Calculated properties

Task: estimate the r2SCAN+rVV10 with HSE06 band edges result for monolayer WSSe (Se side down) on TiS2 (remark: this method failed a lab check: a barrier's change between two contacts, against spectra).
Answer: n-type barrier height 1.968 eV and p-type barrier height -0.038 eV

Q: What does r2SCAN+rVV10 give for Im-3m Ta(100) on P-6m2 WC(10-10)?
A: The ideal work of separation (W_sep) is 5.44 J m⁻², the shortest distance across the interface is 2.07 Å and the junction contact potential is -1.28 eV.

Task: estimate the r2SCAN+rVV10 result for β-Ta2N(10-10) grown on orthorhombic antimony trisulfide (100).
Answer: shortest distance across the interface 2.35 Å and interface dipole Δ -0.77 eV

Task: estimate the r2SCAN+rVV10 result for orthorhombic Ti3B4(001) grown on orthorhombic phosphorus(010) (remark: this method failed a lab check: work of separation).
Answer: ideal work of separation (W_sep) 2.86 J m⁻²

Task: estimate the r2SCAN+rVV10 with HSE06 band edges result for orthorhombic Hf3AlN(001) on top of hexagonal zinc sulfide (10-10) [4H polytype] (remark: this method failed a lab check: a barrier's change between two metals on one substrate).
Answer: n-type barrier height 0.67 eV and p-type barrier height 2.77 eV

Q: What does DFT-r2SCAN give for CoSi2(001)/Si0.5Ge0.5(001) heterojunction with Pd replacing Co at the interface (1.62×10¹⁴ atoms/cm²) (remark: the contact is strongly strained; an idealized interface; this method failed its lab check)?
A: The ΔE_seg (CoSi2 bulk → interface) is 0.22 eV.

Task: estimate the r2SCAN with hybrid band edges, after melting in r2SCAN result for amorphous Si2Y2O7 on InP (remark: this method failed its lab check).
Answer: conduction-edge offset (Si2Y2O7 relative to InP) 2.939 eV and valence-edge offset (hole barrier) 3.028 eV

Task: estimate the DFT-r2SCAN result for Mo3Ga on a zinc oxide (10-10) substrate.
Answer: specific interfacial energy 1.77 J m⁻²

Q: What does DFT-r2SCAN give for the a-MgZnO2/4H-SiC heterojunction (remark: a learned potential made the glass)?
A: The gate dielectric density is 4.159 g cm⁻³ and the ε_inf (insulator) is 3.483.

Q: What does r2SCAN+rVV10 give for fcc copper(100) grown on tetragonal PZT 50/50 (110) [perovskite (100)]?
A: The shortest distance across the interface is 2.06 Å and the interface dipole Δ is 1.58 eV.

Q: What does r2SCAN+rVV10 with HSE06 band edges give for orthorhombic lanthanum yttrium oxide (100) on top of cubic cadmium sulfide (110)?
A: The valence band offset (LaYO3 relative to CdS) is -0.66 eV and the conduction band offset (LaYO3 relative to CdS) is 3.59 eV.

Q: What does r2SCAN+rVV10 with HSE06 band edges give for orthorhombic titanium monosilicide (210) on top of orthorhombic beryllium silicon nitride (010) (remark: this method failed a lab check: a barrier's change between two metals on one substrate)?
A: The n-type barrier height is 3.45 eV and the p-type barrier height is 3.05 eV.

Task: estimate the DFT-r2SCAN result for titanium silicon carbide on a 4H-SiC(000-1) substrate.
Answer: specific interfacial energy 0.57 J m⁻²

Q: What does r2SCAN+rVV10 give for fcc aluminum(100) grown on orthorhombic barium metaniobate (021)?
A: The shortest distance across the interface is 1.81 Å and the interface dipole Δ is 1.19 eV.

Task: estimate the DFT-r2SCAN result for Sb in place of Si at the interface of WSi2(110) on Si(111) (0.49×10¹⁴ per cm²) (remark: a nearly equal site gives another shift; the contact is strongly strained; an idealized interface; this method failed its lab check).
Answer: ΔE_seg (bulk Si → interface) -0.65 eV and ΔE_seg (WSi2 bulk → interface) -2.72 eV

Task: estimate the dielectric-dependent PBE0 result for the a-Ga0.6Ti0.4O1.03N0.44/gallium nitride heterojunction (remark: a learned potential made the glass).
Answer: calculated insulator band gap 3.923 eV